Relaxed structures from a DFT study of (CH3)3CNH2 adsorbed on Rh(111) precovered with 3.0 CH2CHCH2 per nm²

They can include metastable forms and reference structures, such as a clean host or a free molecule. Learned potentials proposed many of the starting structures, and made any amorphous part.

A slab (C13H26NRh64), relaxed in rev-vdW-DF2 with the first 32 atoms held:
104
Lattice="10.7803 0 0 -5.3901 9.336 0 0 0 25" pbc="T T F"
Rh 0 1.556 6
Rh 2.695 1.556 6
Rh 5.39 1.556 6
Rh 8.085 1.556 6
Rh -1.347 3.89 6
Rh 1.347 3.89 6
Rh 4.043 3.89 6
Rh 6.738 3.89 6
Rh -2.695 6.224 6
Rh 0 6.224 6
Rh 2.695 6.224 6
Rh 5.39 6.224 6
Rh -4.043 8.558 6
Rh -1.348 8.558 6
Rh 1.348 8.558 6
Rh 4.043 8.558 6
Rh 1.347 0.778 8.2
Rh 4.043 0.778 8.2
Rh 6.738 0.778 8.2
Rh 9.433 0.778 8.2
Rh 0 3.112 8.2
Rh 2.695 3.112 8.2
Rh 5.39 3.112 8.2
Rh 8.085 3.112 8.2
Rh -1.347 5.446 8.2
Rh 1.347 5.446 8.2
Rh 4.043 5.446 8.2
Rh 6.738 5.446 8.2
Rh -2.695 7.78 8.2
Rh 0 7.78 8.2
Rh 2.695 7.78 8.2
Rh 5.39 7.78 8.2
Rh 2.682 0.004 10.382
Rh 8.089 0.002 10.393
Rh 10.773 0.003 10.382
Rh -1.349 2.34 10.378
Rh 1.331 2.338 10.379
Rh 4.028 2.339 10.361
Rh 6.742 2.345 10.367
Rh 0.001 4.67 10.371
Rh 2.681 4.678 10.379
Rh 5.381 4.674 10.37
Rh 8.083 4.667 10.378
Rh -1.344 6.989 10.36
Rh 1.357 7.012 10.408
Rh 4.041 7.009 10.38
Rh 6.734 6.995 10.37
Rh 0.008 9.335 10.387
Rh 2.671 1.53 12.525
Rh 5.365 1.575 12.509
Rh 8.048 1.597 12.503
Rh 0.017 6.227 12.502
Rh 5.378 6.226 12.491
Rh -1.365 8.552 12.511
Rh -0.053 1.563 12.605
Rh -1.334 3.907 12.607
Rh 1.339 3.85 12.59
Rh 4.027 3.902 12.591
Rh 6.695 3.908 12.615
Rh -2.683 6.211 12.606
Rh 2.707 6.228 12.649
Rh -4.032 8.524 12.616
Rh 4.067 8.554 12.622
Rh 1.309 8.59 12.671
C 2.145 3.331 14.511
C -0.614 1.119 14.606
C 3.307 4.219 14.587
C -1.439 4.522 14.631
C 6.846 4.578 14.623
C -2.67 5.315 14.596
C 4.88 8.993 14.608
H 2.368 2.269 14.74
C 3.022 5.665 14.669
C -4.545 8.431 14.655
N 1.481 8.674 14.847
H 5.038 1.348 14.861
H 9.173 1.513 14.879
H -0.541 5.077 14.937
H -1.235 8.273 14.872
H 2.278 9.316 14.941
H 5.977 5.163 14.953
H -2.649 6.321 15.047
H 6.292 7.408 15.047
H 1.857 7.734 15.019
H 1.234 3.647 15.053
H 6.885 3.597 15.123
H 4.207 3.841 15.098
H 3.834 6.258 15.118
H 4.099 8.409 15.127
H -3.785 9.083 15.117
H 0.177 1.658 15.155
H -1.513 3.557 15.157
H 2.052 5.868 15.163
C 5.506 1.135 15.844
C -0.714 8.103 15.836
H -0.433 7.04 15.886
C 0.507 9.004 15.95
H 6.385 1.788 15.956
H 4.781 1.395 16.631
H -1.42 8.315 16.653
C 1.231 8.748 17.282
H 7.526 0.036 17.364
H 1.528 7.692 17.372
H 0.572 8.99 18.129

A slab (C13H26NRh64), relaxed in rev-vdW-DF2 with the first 32 atoms held:
104
Lattice="10.7803 0 0 -5.3901 9.336 0 0 0 25" pbc="T T F"
Rh 0 1.556 6
Rh 2.695 1.556 6
Rh 5.39 1.556 6
Rh 8.085 1.556 6
Rh -1.347 3.89 6
Rh 1.347 3.89 6
Rh 4.043 3.89 6
Rh 6.738 3.89 6
Rh -2.695 6.224 6
Rh 0 6.224 6
Rh 2.695 6.224 6
Rh 5.39 6.224 6
Rh -4.043 8.558 6
Rh -1.348 8.558 6
Rh 1.348 8.558 6
Rh 4.043 8.558 6
Rh 1.347 0.778 8.2
Rh 4.043 0.778 8.2
Rh 6.738 0.778 8.2
Rh 9.433 0.778 8.2
Rh 0 3.112 8.2
Rh 2.695 3.112 8.2
Rh 5.39 3.112 8.2
Rh 8.085 3.112 8.2
Rh -1.347 5.446 8.2
Rh 1.347 5.446 8.2
Rh 4.043 5.446 8.2
Rh 6.738 5.446 8.2
Rh -2.695 7.78 8.2
Rh 0 7.78 8.2
Rh 2.695 7.78 8.2
Rh 5.39 7.78 8.2
Rh 10.772 0.002 10.341
Rh 2.701 0.011 10.39
Rh 5.393 0.001 10.358
Rh 8.066 0.016 10.411
Rh -1.344 2.338 10.355
Rh 1.352 2.343 10.384
Rh 4.039 2.326 10.364
Rh 6.74 2.336 10.384
Rh 0.001 4.68 10.426
Rh 2.682 4.667 10.359
Rh 5.387 4.663 10.399
Rh 8.079 4.662 10.355
Rh -1.361 6.995 10.364
Rh 1.328 7.005 10.382
Rh 4.025 6.998 10.379
Rh 6.714 6.992 10.377
Rh 0.007 1.531 12.488
Rh 5.381 1.545 12.5
Rh -1.339 3.889 12.516
Rh 4.043 3.883 12.491
Rh -2.736 6.216 12.492
Rh 2.679 6.213 12.504
Rh 4.039 8.548 12.514
Rh -4.068 8.554 12.5
Rh -1.388 8.552 12.513
Rh 1.36 3.878 12.648
Rh 6.715 3.878 12.618
Rh 1.338 8.555 12.615
Rh 2.701 1.53 12.741
Rh 8.119 1.53 12.684
Rh -0.038 6.207 12.713
Rh 5.372 6.243 12.68
C 8.302 2.912 14.551
H -1.575 3.567 14.581
C -0.299 7.56 14.574
H -1.288 8.066 14.604
C 2.749 2.564 14.717
C 1.676 3.551 14.708
C 7.026 3.586 14.681
C 0.873 8.409 14.667
C 2.555 1.163 14.841
C 8.532 1.525 14.77
N 5.001 6.046 14.84
H 3.97 6.058 14.822
C -0.305 6.156 14.815
H 3.768 2.947 14.88
H 6.044 0.089 15.02
H 9.562 1.232 14.983
H 5.264 5.064 14.979
H -3.48 7.38 15.007
H 5.047 8.689 14.951
H 1.56 0.794 15.11
H 6.231 2.974 15.136
H 0.726 3.198 15.139
H 1.985 4.518 15.126
H 7.118 4.583 15.12
H -1.256 5.692 15.093
H 3.382 0.554 15.215
H 1.737 7.951 15.168
H 7.776 0.952 15.309
H 0.568 5.73 15.313
C 4.778 8.221 15.916
C 5.454 6.864 16.022
C -3.809 7.041 16.006
H 3.681 8.127 15.955
H -3.28 6.109 16.254
H 5.096 8.88 16.738
H -3.515 7.796 16.751
H 3.913 6.012 17.319
C 5.008 6.135 17.297
H 5.472 5.138 17.362
H 5.304 6.706 18.189

A slab (C13H26NRh64), relaxed in rev-vdW-DF2 with the first 32 atoms held:
104
Lattice="10.7803 0 0 -5.3901 9.336 0 0 0 25" pbc="T T F"
Rh 0 1.556 6
Rh 2.695 1.556 6
Rh 5.39 1.556 6
Rh 8.085 1.556 6
Rh -1.347 3.89 6
Rh 1.347 3.89 6
Rh 4.043 3.89 6
Rh 6.738 3.89 6
Rh -2.695 6.224 6
Rh 0 6.224 6
Rh 2.695 6.224 6
Rh 5.39 6.224 6
Rh -4.043 8.558 6
Rh -1.348 8.558 6
Rh 1.348 8.558 6
Rh 4.043 8.558 6
Rh 1.347 0.778 8.2
Rh 4.043 0.778 8.2
Rh 6.738 0.778 8.2
Rh 9.433 0.778 8.2
Rh 0 3.112 8.2
Rh 2.695 3.112 8.2
Rh 5.39 3.112 8.2
Rh 8.085 3.112 8.2
Rh -1.347 5.446 8.2
Rh 1.347 5.446 8.2
Rh 4.043 5.446 8.2
Rh 6.738 5.446 8.2
Rh -2.695 7.78 8.2
Rh 0 7.78 8.2
Rh 2.695 7.78 8.2
Rh 5.39 7.78 8.2
Rh 2.68 -0.001 10.338
Rh 5.383 0.013 10.36
Rh 8.082 0.01 10.359
Rh 10.764 0.008 10.387
Rh 1.332 2.346 10.373
Rh 4.037 2.338 10.384
Rh 6.729 2.328 10.385
Rh 9.428 2.32 10.408
Rh 0.001 4.655 10.364
Rh 2.686 4.687 10.406
Rh 5.381 4.676 10.359
Rh 8.087 4.661 10.368
Rh -1.36 6.99 10.383
Rh 1.349 7.006 10.374
Rh 4.041 7.003 10.371
Rh 6.732 6.99 10.394
Rh 2.693 1.531 12.503
Rh -1.363 3.889 12.507
Rh 4.044 3.905 12.503
Rh 6.728 3.912 12.492
Rh -0.016 6.223 12.514
Rh -4.04 8.547 12.495
Rh -1.374 8.557 12.496
Rh 1.296 8.57 12.482
Rh 4.03 8.587 12.515
Rh 1.341 3.895 12.605
Rh 5.38 6.214 12.622
Rh -0.003 1.538 12.736
Rh 5.341 1.575 12.736
Rh 8.04 1.566 12.659
Rh -2.682 6.227 12.677
Rh 2.652 6.266 12.711
C 1.193 1.986 14.63
C 3.676 7.133 14.55
H 3.748 8.246 14.569
C 6.114 1.091 14.735
H 2.05 1.295 14.717
C 7.523 1.478 14.713
C 1.479 3.412 14.652
C 4.937 6.422 14.677
C 5.038 2.019 14.807
H -2.311 4.893 14.843
N -2.751 5.825 14.833
C 2.386 6.593 14.799
C -0.102 1.447 14.855
H 7.023 5.656 14.938
H -2.006 8.468 14.922
H 5.89 0.039 14.955
H 5.269 3.067 15.034
H 2.496 3.656 14.986
H 1.588 7.306 15.015
H 7.708 2.491 15.105
H 0.711 4.024 15.143
H -0.292 6.555 15.095
H 5.723 7.053 15.111
H -0.187 0.416 15.212
H 8.186 0.738 15.176
H 4.072 1.677 15.185
H -0.866 2.128 15.235
H 4.851 5.439 15.17
H 2.306 5.644 15.332
H -3.583 8.311 15.733
C -2.508 8.095 15.835
C -2.235 6.605 16.014
C -0.736 6.356 16.086
H -0.518 5.311 16.36
H -2.128 8.652 16.706
H -0.261 7.012 16.83
H 6.762 6.266 17.237
C -2.934 6.078 17.276
H -2.772 4.994 17.389
H -2.534 6.577 18.171

A slab (C13H26NRh64), relaxed in rev-vdW-DF2 with the first 32 atoms held:
104
Lattice="10.7803 0 0 -5.3901 9.336 0 0 0 25" pbc="T T F"
Rh 0 1.556 6
Rh 2.695 1.556 6
Rh 5.39 1.556 6
Rh 8.085 1.556 6
Rh -1.347 3.89 6
Rh 1.347 3.89 6
Rh 4.043 3.89 6
Rh 6.738 3.89 6
Rh -2.695 6.224 6
Rh 0 6.224 6
Rh 2.695 6.224 6
Rh 5.39 6.224 6
Rh -4.043 8.558 6
Rh -1.348 8.558 6
Rh 1.348 8.558 6
Rh 4.043 8.558 6
Rh 1.347 0.778 8.2
Rh 4.043 0.778 8.2
Rh 6.738 0.778 8.2
Rh 9.433 0.778 8.2
Rh 0 3.112 8.2
Rh 2.695 3.112 8.2
Rh 5.39 3.112 8.2
Rh 8.085 3.112 8.2
Rh -1.347 5.446 8.2
Rh 1.347 5.446 8.2
Rh 4.043 5.446 8.2
Rh 6.738 5.446 8.2
Rh -2.695 7.78 8.2
Rh 0 7.78 8.2
Rh 2.695 7.78 8.2
Rh 5.39 7.78 8.2
Rh 2.679 0.014 10.358
Rh 5.393 0.023 10.386
Rh 8.089 0.004 10.376
Rh 1.341 2.339 10.381
Rh 4.044 2.339 10.396
Rh 6.735 2.331 10.384
Rh 9.43 2.32 10.382
Rh 0.005 4.66 10.355
Rh 2.691 4.67 10.374
Rh 5.378 4.678 10.375
Rh 8.084 4.665 10.376
Rh -1.364 7.004 10.385
Rh 1.347 7.011 10.359
Rh 4.042 7.007 10.375
Rh 6.739 6.998 10.4
Rh 5.386 9.331 10.371
Rh -1.329 3.886 12.493
Rh 4.037 3.943 12.512
Rh 6.729 3.923 12.502
Rh -0.017 6.23 12.504
Rh -4.034 8.56 12.5
Rh -1.367 8.576 12.508
Rh 1.306 8.566 12.507
Rh -0.019 1.537 12.605
Rh 2.66 1.55 12.614
Rh 8.079 1.568 12.608
Rh 1.36 3.918 12.605
Rh 5.392 6.241 12.641
Rh 2.634 6.26 12.592
Rh 4.039 8.548 12.602
Rh 5.371 1.586 12.736
Rh -2.667 6.223 12.685
C 1.836 1.999 14.6
C 2.029 3.448 14.578
C 5.087 6.832 14.65
C 2.6 7.05 14.564
C 3.908 7.707 14.585
C 0.462 1.503 14.657
C 7.779 1.698 14.689
C 6.421 2.21 14.691
H 6.294 3.299 14.813
H 3.046 3.79 14.836
H -2.396 4.817 14.818
N -2.703 5.802 14.836
H 1.756 7.719 14.805
C 5.264 1.406 14.857
H -0.138 6.489 14.934
H 7.065 5.778 15.003
H 5.97 7.357 15.034
H -1.946 8.379 14.963
H 0.356 0.491 15.069
H 7.883 0.695 15.124
H 2.605 1.364 15.063
H -0.26 2.205 15.101
H 8.53 2.397 15.078
H 1.267 4.049 15.101
H 2.513 6.105 15.127
H 3.983 8.687 15.084
H 5.405 0.364 15.162
H 4.911 5.869 15.168
H 4.369 1.884 15.259
C -0.537 6.164 15.913
C -2.262 7.981 15.945
H -0.355 5.081 16.012
C -2.025 6.475 16.001
H -3.323 8.236 16.09
H 0.017 6.682 16.709
H -1.684 8.481 16.737
H -2.466 4.795 17.33
C -2.618 5.886 17.289
H 7.081 6.091 17.354
H -2.134 6.33 18.172

A slab (C9H15Rh64), relaxed in rev-vdW-DF2 with the first 32 atoms held:
88
Lattice="10.7803 0 0 -5.3901 9.336 0 0 0 25" pbc="T T F"
Rh 0 1.556 6
Rh 2.695 1.556 6
Rh 5.39 1.556 6
Rh 8.085 1.556 6
Rh -1.347 3.89 6
Rh 1.347 3.89 6
Rh 4.043 3.89 6
Rh 6.738 3.89 6
Rh -2.695 6.224 6
Rh 0 6.224 6
Rh 2.695 6.224 6
Rh 5.39 6.224 6
Rh -4.043 8.558 6
Rh -1.348 8.558 6
Rh 1.348 8.558 6
Rh 4.043 8.558 6
Rh 1.347 0.778 8.2
Rh 4.043 0.778 8.2
Rh 6.738 0.778 8.2
Rh 9.433 0.778 8.2
Rh 0 3.112 8.2
Rh 2.695 3.112 8.2
Rh 5.39 3.112 8.2
Rh 8.085 3.112 8.2
Rh -1.347 5.446 8.2
Rh 1.347 5.446 8.2
Rh 4.043 5.446 8.2
Rh 6.738 5.446 8.2
Rh -2.695 7.78 8.2
Rh 0 7.78 8.2
Rh 2.695 7.78 8.2
Rh 5.39 7.78 8.2
Rh 2.682 0.003 10.342
Rh 5.388 0.014 10.364
Rh 8.082 0.009 10.364
Rh 10.762 0.013 10.387
Rh 1.332 2.346 10.376
Rh 4.037 2.337 10.386
Rh 6.728 2.327 10.39
Rh 9.43 2.321 10.414
Rh 0.004 4.654 10.371
Rh 2.686 4.683 10.405
Rh 5.377 4.673 10.363
Rh 8.086 4.653 10.354
Rh -1.346 7 10.36
Rh 1.358 7.004 10.382
Rh 4.037 7.003 10.376
Rh 6.716 6.998 10.362
Rh 2.692 1.524 12.51
Rh -1.377 3.911 12.522
Rh 4.045 3.903 12.505
Rh 6.739 3.922 12.508
Rh -2.698 6.225 12.521
Rh -0.029 6.226 12.522
Rh -4.032 8.531 12.496
Rh -1.378 8.542 12.505
Rh 1.3 8.561 12.493
Rh 4.031 8.582 12.519
Rh 8.043 1.562 12.646
Rh 1.339 3.896 12.606
Rh 5.399 6.216 12.621
Rh -0.003 1.538 12.725
Rh 5.341 1.571 12.722
Rh 2.664 6.258 12.711
C 1.188 1.982 14.629
C 3.788 7.073 14.606
H 3.852 8.182 14.628
C 6.129 1.072 14.722
H 2.048 1.294 14.718
C 7.532 1.471 14.7
C 1.462 3.409 14.655
C 5.047 6.36 14.7
C -0.101 1.432 14.848
C 5.048 1.992 14.802
C 2.494 6.517 14.821
H 5.912 0.016 14.934
H 5.275 3.037 15.04
H 2.478 3.65 14.991
H 7.715 2.488 15.081
H 0.688 4.021 15.139
H 4.983 5.356 15.139
H 5.892 6.942 15.09
H 1.677 7.202 15.07
H -0.171 0.399 15.2
H 8.203 0.732 15.151
H 4.087 1.635 15.176
H -0.869 2.107 15.229
H 2.432 5.55 15.318
